Simulation summary

According to r2SCAN on HSE06 geometries, a Pt substitutional on Hf in ordered Hf0.5Zr0.5O2 (Pc, No. 7) (polar orthorhombic phase, Hf and Zr in alternate (001) planes, charge -3, spin 1/2, about C1 symmetry, nucleus: Zr with 7 O at 2.07 to 2.32 Å, 3.9 Å from the atom with the most spin) (remark: hardly checked against measurements for such a metal; this charge is never the stable one; the isotropic part is numerically unsure by about 3 MHz; the isotropic part lacks core polarization; in a test radical the isotropic part was over 25% off the all-electron value) has a ⁹¹Zr Fermi contact term A_iso of -6.07 MHz.
At the r2SCAN on HSE06 geometries level, a F interstitial paired with a F substitutional on O in baddeleyite (ZrO2) (charge -1, spin 1/2, on the O site with 3 Zr at a mean 2.09 Å, about C1 symmetry, nucleus: Zr with 6 O at 2.03 to 2.30 Å and 1 F at 2.34 Å, 3.42 Å from the atom with the most spin) (remark: hardly checked against measurements for such a metal; much of the isotropic part may be the PAW potential's error; the isotropic part is numerically unsure by about 3 MHz; the orbital term is left out, and may be large; the isotropic part lacks core polarization; in a test radical the isotropic part was over 25% off the all-electron value) shows a ⁹¹Zr Fermi contact term A_iso of 8.77 MHz.